Computed values

SrPdAl3 (No. 62) | r²SCAN | occupation n_4d per Pd atom: 9.3 | DOS-weighted average of E − EF over occupied Pd 4d states: -4.19 eV | occupation n_3p per Al atom: 2.3 | DOS-weighted average of E − EF over occupied Al 3p states: -2.82 eV
Y2Pd2Ge (No. 15) | r²SCAN | occupation n_4d per Y atom: 2.0 | DOS-weighted average of E − EF over occupied Y 4d states: -2.42 eV | occupation n_4d per Pd atom: 9.3 | DOS-weighted average of E − EF over occupied Pd 4d states: -3.41 eV | occupation n_4s per Ge atom: 1.4 | DOS-weighted average of E − EF over occupied Ge 4s states: -8.89 eV
Ag4Au4Te (No. 139) | r²SCAN | occupation n_5p per Te atom: 4.5 | DOS-weighted average of E − EF over occupied Te 5p states: -4.09 eV
Cu5Si2Se7 (No. 5) | r²SCAN | occupation n_3d per Cu atom: 9.7 | DOS-weighted average of E − EF over occupied Cu 3d states: -2.04 eV | occupation n_3p per Si atom: 2.3 | occupation n_4p per Se atom: 4.7 | DOS-weighted average of E − EF over occupied Se 4p states: -3.84 eV
Pd2Ag3Au4 (C2/m) | r²SCAN | occupation n_4d per Pd atom: 9.5 | DOS-weighted average of E − EF over occupied Pd 4d states: -2.12 eV | occupation n_4d per Ag atom: 9.9 | DOS-weighted average of E − EF over occupied Ag 4d states: -4.47 eV | occupation n_5d per Au atom: 9.8 | DOS-weighted average of E − EF over occupied Au 5d states: -4.18 eV
TaNi2Se2S (No. 11) | r2SCAN+rVV10 | occupation n_3d per Ni atom: 8.8 | DOS-weighted average of E − EF over occupied Ni 3d states: -1.92 eV | occupation n_5d per Ta atom: 4.0 | DOS-weighted average of E − EF over occupied Ta 5d states: -3.48 eV | occupation n_4p per Se atom: 4.4 | DOS-weighted average of E − EF over occupied Se 4p states: -3.90 eV
Fe2(HPO3)3 (iron(III) phosphite) (No. 176) | r2SCAN+U | occupation n_2p per O atom: 5.1 | mean energy of the filled oxygen 2p states measured from the valence band edge: -2.59 eV
Ca3GaSn12 (No. 123) | r²SCAN | occupation n_5p per Sn atom: 2.6 | DOS-weighted average of E − EF over occupied Sn 5p states: -2.92 eV